First-principles data

WMoSe2S2 [P-6m2], Se on S's site, in the growth that favours it most by r2SCAN+rVV10 with HSE06 band edges -> formation energy (charge 0, Fermi level at VBM) -0.06 eV